| Crystal | Symmetry | System | Method | Remark | Result |
|---|---|---|---|---|---|
| reaction Al(CH3CH(CH2)CH3)3Br* → Al(CH3CH(CH2)CH3)2Br* + CH3CH(CH2)CH3* on Al-terminated γ-TiAl(110) | - | - | rev-vdW-DF2 | this method missed its lab check; no saddle was found on the path | barrier along the proposed path, relative to the adsorbed reactant 0.45 eV |
| acid hydrolysis of the B-O bond in B(OH)$_2$-OSi(OH)$_3$ (a borosilicate glass cluster model) with H$_3$O⁺ in aqueous solution | - | 1 further explicit water, etchant at 1 mol/L, associative path | r²SCAN-D4/SMD//B3LYP-D4 | this method missed its lab check; with so few waters the separated reactants lie too high, so the etchant seems too reactive | Gibbs free energy of activation ΔG‡ at 25 °C for the greatest climb from the reactants or any previously reached minimum 72.3 kJ mol⁻¹; log10 of the per-bond transition state theory rate in s⁻¹ at 25 °C in 1 M etchant 0.1 |
| the reaction Zn(C2H5)(acac)* → Zn(C2H5)* + acac* on Ru(0001) | - | acac: acetylacetonate | optB88-vdW//rev-vdW-DF2 | this method puts whole depositions too far uphill | surface reaction energy ΔE, each adsorbate in its own cell -0.24 eV |
| third transition state in the aqueous cleavage of the Ge-O bond of Ge(OH)2F-OGe(OH)3 (a cluster model of GeO2) by H2O2 (keeping its O-O bond) | - | 3 further explicit waters, etchant at 1 mol/L, associative path; at this point: Ge-O breaks | B3LYP-D4/C-PCM | - | Ge-O bond distance (bond to the leaving group) 2.411 Å; unsigned wavenumber of the imaginary mode 72 1/cm |
| N$_2$ on am-Al$_2$O$_3$ with a surface OH concentration of 7.2×10¹⁴ cm⁻² | - | coverage 0.90 per nm², intact | r²SCAN+rVV10 | one small patch, and a learned potential made the glass; the surface is metastable, as it has a lower form | adsorbate net charge from Bader analysis -0.01 e; vacuum level shift ΔE$_{vac}$ due to adsorption -0.16 eV |
| loss of F⁻ from gaseous SiF$_2$Cl⁻ to give SiFCl | - | - | ωB97M-V//ωB97X-D3(BJ) | not checked against measurements | D(0 K) 3.82 eV |
| gas-phase reaction GeH4 + HF → GeH3F + H2 | - | - | ωB97M-V//PBE0-D3(BJ) | not checked against measurements; a structure keeps a stray imaginary mode; the barrier from the reactants' complex may be much higher | Δ‡H (one step, 298 K, from separated reactants) 160.2 kJ mol⁻¹; ΔG‡ (298 K, 1 bar), one step, relative to separated reactants 193 kJ mol⁻¹; ΔG‡ (500 K, 1 bar), one step, relative to separated reactants 216 kJ mol⁻¹; ΔG‡ (700 K, 1 bar), one step, relative to separated reactants 239 kJ mol⁻¹ |
| ordered Hf$_{0.5}$Zr$_{0.5}$O$_2$ | P2$_1$ | copper incorporated on the hafnium sublattice (Cu$_{\mathrm{Hf}}$), an ordered alloy, with the pure elements as reservoirs | rev-vdW-DF2 with HSE06 band edges | not checked against measurements | formation energy (E$_F$ = E$_g$/2) 9.05 eV; preferred defect charge q with the electron chemical potential at mid-gap -2 e |
| an extra Rh atom in amorphous Ta39Al14N47 | - | relaxed from the largest voids, mean over sites | PBEsol on r²SCAN geometries | not checked against measurements; a learned potential made the glass | heat of solution relative to bulk Rh 0.63 eV |
| ordinary Si-Si bond close to the interface of SiO$_2$ with Si$_{0.5}$Ge$_{0.5}$(001) coherently strained to Si | - | 1.6 Å into the Si0.5Ge0.5 from interface 1, total charge 0, reaction: Si-Si + H2 → Si-H + H-Si | r²SCAN + transition-state theory with a kT/h prefactor | one path at one site in one model; the reactants have a lower arrangement; not checked against measurements | log10(k$_f$/s⁻¹) with zero-point energy correction at 125 °C -5.9; log10(k$_f$/s⁻¹) with zero-point energy correction at 400 °C 2.0 |
| star-C4 adsorbed on Co/Si-terminated CoSi(100) | - | star-C4: three bare carbon atoms around a fourth | optB88-vdW//rev-vdW-DF2 | the same calculation in rev-vdW-DF2 missed its lab check | E$_{form}$ using CH$_4$ gas and H$_2$ gas as references 8.26 eV |
| the gas-phase reaction InCl2(dmae) → InCl2 + dmae | - | dmae: 2-dimethylaminoethoxo | a collision-limit estimate on r²SCAN-D4//PBE0-D3(BJ) | not checked against measurements | log10 of an upper bound on the high-pressure rate constant in s⁻¹ at 200 °C -17.4; log10 of an upper bound on the high-pressure rate constant in s⁻¹ at 300 °C -10.8; log10 of an upper bound on the high-pressure rate constant in s⁻¹ at 400 °C -6.1 |
| substitutional fluorine impurity (F_O) in amorphous In-Ga-Zn-O of composition In:Ga:Zn = 4:1:1 | - | at an O site originally bonded to Ga at 1.82 Å, In at 2.11 Å, In at 2.17 Å, Fermi level at the conduction band minimum, against ½F2 and ½O2 | HSE06 (relaxed in HSE06) | a learned potential made the glass; not checked against measurements; one site in one model | defect formation energy, q = +1 -1.29 eV; defect formation energy, q = -1 1.61 eV |
| interstitial H in a non-crystalline In-Ga-Zn mixed oxide (In:Ga:Zn = 5:1:6 by moles of metal) | - | mean over samples | HSE06 + transition-state theory with r²SCAN prefactors | a learned potential made the glass; the activation energy is too high, to judge by measurements | E$_a$ from an Arrhenius fit of the defect diffusivity over 100–400 °C, charge state +1 1.06 eV |
| V_O with 2 N substituting for 2 adjacent O, near the amorphous HfO$_2$/amorphous InGa$_3$Zn$_2$O$_8$ interface | - | 0.7 Å into the amorphous InGa3Zn2O8 from interface 1 | HSE06 | one site in one model; shallow levels aren't counted; the defect moves or rebonds away from this site; includes a wider rearrangement of the stack | energetically favored charge state with the Fermi level at the top of the valence band of amorphous InGa$_3$Zn$_2$O$_8$ 4 e; q at E$_F$ = E$_{CBM}$ of amorphous InGa$_3$Zn$_2$O$_8$ 0.00 e |
| amorphous mixed oxide of indium, gallium and zinc in the atomic proportions 4:2:3 | - | O atom (bonded to 2 In, 1 Ga and 1 Zn; 3.74 Å from the defect) at interstitial H (charge +1; as a hydroxyl; nearest metals Ga at 2.4 Å, Zn at 2.5 Å, In at 2.5 Å, Zn at 2.7 Å and In at 2.7 Å) | r²SCAN | such values missed their lab check; a learned potential made the glass; the sign means little, as η is near 1 | C_Q (e²qQ/h) of ¹⁷O -2.27 MHz; η (EFG) 0.90 |
| 4H-silicon carbide | - | pair made of phosphorus incorporated on the silicon sublattice and the nitrogen interstitial (P$_{\mathrm{Si}}$–N$_{\mathrm{i}}$), 4H polytype, charge +1, spin 1/2, on the quasi-cubic site of Si, about C1 symmetry, nucleus: P with 4 C at 1.73 to 1.82 Å, part of the defect, 1.73 Å from the atom with the most spin | HSE06 | the isotropic part lacks core polarization | weakest principal phosphorus-31 hyperfine coupling -72.3 MHz; ³¹P A-tensor principal component of second-largest magnitude -75.7 MHz; largest-magnitude eigenvalue of A(³¹P) -84.7 MHz |
| polar orthorhombic (Pca21) HfO2 with Ni on 3.12% of the cation sites and compensating vacancies on 1.56% of the O sites | - | stress-free, one quasi-random Hf31NiO63 cell, uniform polarization reversal with oxygen crossing the cation planes, through Pbcm | PBEsol | the same calculation in r2SCAN+rVV10 missed its lab check; real films switch at far lower fields | E$_c$ (intrinsic, max. path slope, forward) 17.3 MV/cm; intrinsic coercive field for backward switching, from the steepest slope of the energy path 17.4 MV/cm |
| scandium trialuminide | Pm$\bar{3}$m | isolated 4.95 nm thick (111) slab, 21 atomic layers, 300 K, current along [1-21] | PBEsol on rescaled r²SCAN geometries | not checked against measurements | ballistic conductance normalised to width 25.6 G₀/nm; ballistic conductance normalised to cross-sectional area 0.402 ×10¹⁵ S/m²; ballistic conductance per unit area relative to bulk 0.710; conductivity ratio σ/σ$_{bulk}$ assuming equal, constant relaxation times 0.531 |
| [WO$_2$(HPO$_4$)(OH)$_2$(H$_2$O)]²⁻ in aqueous solution | - | distorted octahedral, singlet, ligand bound by 1 phosphoryl O, protonated at phosphoryl O; ligand, in any protonation state: phosphate | B3LYP-D4/C-PCM with no outer waters | - | bond length from W to the ligand's phosphoryl O 2.115 Å; shortest bond length from W to oxo 1.744 Å; longest bond length from W to oxo 1.749 Å; shortest W–OH bond length 1.964 Å; length of the longest tungsten–hydroxide bond 1.992 Å; d(W–OH2) 2.392 Å |
| gas-phase reaction Hf(CH3O)(MeCp)2(CH3) + cyclo[NHSiH2NHSiH2] → Hf(NHSiH2NHSiH2OCH3)(MeCp)2(CH3) | - | second reactant: a molecular model of a silazane ring of two Si; surface modeled: silicon nitride | PBE0-D3(BJ)//ωB97X-D3(BJ) | not checked against measurements; a structure keeps a stray imaginary mode | ΔH of reaction at 298 K -99.1 kJ mol⁻¹ |
| gas-phase reaction LiCp → Li + Cp | - | - | a collision-limit estimate on PBE0-D3(BJ) | not checked against measurements | log10 of an upper bound on the high-pressure rate constant in s⁻¹ at 200 °C -20.3; log10 of an upper bound on the high-pressure rate constant in s⁻¹ at 300 °C -13.7; log10 of an upper bound on the high-pressure rate constant in s⁻¹ at 400 °C -9.0 |
| gas-phase reaction SnCl3(NHiPr) → SnCl3(NH2) + propene | - | - | PBE0-D3(BJ) | not checked against measurements | enthalpy change of the reaction at 298 K 82.4 kJ mol⁻¹; ΔS$_{rxn}$ at 298 K and 1 bar 192 J/(mol K) |
| non-polar orthorhombic (Pbcn) HfO2 with Y on 6.25% of the cation sites, Ti on 3.12% of the cation sites and compensating vacancies on 1.56% of the O sites | - | stress-free, one quasi-random Hf29Y2TiO63 cell | r²SCAN | not checked against measurements | smallest of the three pseudocubic lattice parameters 4.935 Å; second-longest pseudocubic lattice parameter 5.238 Å; length of the longest pseudocubic cell edge 5.732 Å |